DFT results

transition-state theory on r2SCAN+rVV10 run on Cl-terminated monoclinic HfO2(-111) (2.3 terminal and 6.9 bridging Cl nm⁻²), reaction Cl* + MoF6 → F* + MoF5Cl, surface cell area 1.31 nm², p = 10 Pa (remark: this method missed its lab check on sticking probabilities; includes the strain of a crowded layer; the saddle covers only part of the step) finished: Arrhenius activation energy of the surface reaction starting from the adsorbed state at 250 °C = 0.76 eV, log10(ν / s⁻¹) of the reaction out of the adsorbed state at 250 °C = 10.3, log10(k/s⁻¹) from the adsorbed state at 250 °C = 3.0, log10 of the reverse rate constant in s⁻¹ at 250 °C = 2.7, decadic logarithm of the reaction probability per incident molecule at 250 °C = -10.2